HSE06 + SOC run on La2N6SrTa2 (I4/mmm), free holes finished: Seebeck coefficient at 900 K and a carrier concentration of 1e+18 cm⁻³ = 142 μV/K, Seebeck coefficient at 900 K and a carrier concentration of 1e+19 cm⁻³ = 437 μV/K, Seebeck coefficient at 900 K and a carrier concentration of 1e+20 cm⁻³ = 262 μV/K, Seebeck coefficient at 900 K and a carrier concentration of 1e+21 cm⁻³ = 95 μV/K
r2SCAN run on calcium ferrite-type Al2CaO4 (Pnma), at a temperature of 600 K finished: force from third-order IFCs as % of that from second-order IFCs at classical thermal displacements = 16, four-phonon percentage of the total scattering rate of heat-carrying phonons = 7, coherence contribution to lattice thermal conductivity in percent = 17